LDA run on CsAgC2 (P4/mmm) finished: m_e* = 0.44 m_e